{"compound": "(112̄1) hexagonal Th-Co-Sn compound ThCoSn surface", "space_group": "P6̄2m", "system": "without spin polarization", "method": "r2SCAN+rVV10", "γ_surf [J/m^2]": 1.4}
{"compound": "NC–Si–S–Si–Cl dimers at +1.5% strain", "method": "PBE", "strain plus steric repulsion energy [eV per dimer]": 1.11}
{"compound": "trigonal CdTaAsO₆", "space_group": "P312", "method": "r2SCAN+rVV10", "ρ_calc [g/cc]": 7.24, "energy relative to competing phases [meV atom⁻¹]": 77, "cohesive energy (E_coh) [eV/atom]": 5.37}
{"compound": "half-Heusler NbRhSn", "method": "r2SCAN+rVV10", "formation enthalpy [eV/atom]": -0.6}
{"compound": "tetragonal barium niobium oxide Ba₃Nb₈O₁₃", "space_group": "I4/mmm", "system": "compare: mixture", "method": "LDA", "DFT-LDA atomic volume [Å^3/atom]": 13.28, "LDA formation energy [eV/atom]": -2.803}
{"compound": "Si(111) with mixed As/OH/Sb termination (1/3 ML each) under +1.4% strain", "method": "PBEsol", "grafting energy E_graft [eV per site]": -0.559}
{"compound": "tetragonal chromium platinum phosphide CrPt₅P", "space_group": "P4/mmm", "method": "r2SCAN", "calculated band gap Eg [eV]": 0.0}
{"compound": "ZnAl2Se4", "space_group": "I-4", "method": "HSE06", "calculated band gap Eg [eV]": 3.3, "experimental value": "band gap 3.68 eV (single crystal, 10 K, direct, from A exciton series limit, E||c, excitonic reflection spectra)"}
{"compound": "B4O5S", "space_group": "P1", "method": "r2SCAN+rVV10", "ρ_calc [g/cc]": 2.03, "energy relative to competing phases [meV atom⁻¹]": 78, "cohesive energy (E_coh) [eV/atom]": 6.41}
{"compound": "trigonal thallium titanium fluoride Tl₂TiF₆", "space_group": "P3̄m1", "method": "DD-r2SCANH with spin-orbit coupling", "smallest vertical gap relative to the band gap Eg, both from DD-r2SCANH [eV]": 0.12}
{"compound": "Li3TaO4", "space_group": "I4/mmm", "method": "r2SCAN+rVV10", "formation enthalpy [eV/atom]": -2.7}
{"compound": "monoclinic In(SeO₄)(OH)", "space_group": "Cc", "method": "HSE06", "calculated minimum direct energy gap [eV]": 4.68}